Ca6MgZn (I4/mmm) / DFT (r2SCAN) / real part ε1 of the complex permittivity for 633 nm light -7.7 / Im(ε) at 633 nm 4.1
LiUO2(BO3) (#14) / hybrid DFT (HSE06) / calculated band gap 3.95 eV